r²SCAN+SOC run on Cu2ZnSnSe3Te [Cm], -1.2% biaxial strain in the (001) plane finished: electronic density of states near the Fermi level (within about 0.2 eV) = 0.035 states/eV per atom
rVV10 run on Al1 Ga2 Te3 [C2/m], under uniaxial strain of +2.4% in the [010] direction finished: strain energy per atom = 2.865 meV atom⁻¹, σ (uniaxial, tension positive) = 1.186 GPa
GGA-PBEsol run on YHf2TaO8 [I-4m2] (remark: doubtful: two programs disagree under PBEsol; without LO-TO splitting) finished: top zone-centre optical mode = 893 cm-1
PET-OMAD-S (machine-learned potential) run on Mo1 Nb3 [P4/mmm] finished: Hill shear modulus = 34.90 GPa, aggregate Young's modulus Y (VRH) = 98.04 GPa, maximum phonon frequency at Γ (simulation cell) = 239.3 cm-1, Voigt-Reuss-Hill Poisson ratio ν_VRH = 0.405, polycrystalline longitudinal sound velocity = 4.860 km/s, polycrystalline shear wave velocity = 1.947 km/s
r²SCAN+SOC run on V8Pd [I4/mmm], at 4.5 GPa finished: electronic density of states near the Fermi level (within about 0.2 eV) = 0.979 states/eV per atom
optB88-vdW run on Cd3HgS2Se2 [R3m], +2% biaxial strain in the (10-10) plane finished: cell volume per atom = 28.8 Å3/atom
r²SCAN run on Na2SnGeI6 [R3] finished: average ε∞ = 4.712, isotropically averaged refractive index n(λ → ∞) = 2.171
r²SCAN+D4 run on Ag2 O7 P2 [C2/m], shear strain of +3.38% between the [001] and [010] directions finished: strain energy per atom = 1.989 meV atom⁻¹, shear stress τ = 1.478 GPa
r²SCAN run on CuPN2 [I-42d] finished: lowest q = 0 optical phonon frequency ν_opt (minus sign if imaginary) = 121.0 cm-1, average κL at 300 K = 16.21 W/m·K, phonon thermal conductivity perpendicular to the c-axis at 300 K = 14.85 W/m·K, κL,c(300 K) = 18.95 W/m·K, Tr(κL)/3 at 300 K with zero isotopic mass variance = 16.28 W/m·K
r²SCAN run on Cl1 K1 O4 [I-42m] finished: lowest q = 0 optical phonon frequency ν_opt (minus sign if imaginary) = 55.59 cm-1
HSE run on ordered Ge0.375Si0.625 [I-42m] finished: cell parameter a = 5.522 Å, lattice parameter c = 11.04 Å, theoretical density = 3.533 g/cm3, average nearest-neighbor distance = 2.376 Å, mean bond length at the Ge site for 4-fold coordination = 2.402 Å
GGA-PBEsol run on Cu1 In1 Ni2 Sb1 [P3m1] finished: heat of formation = -0.14 eV per atom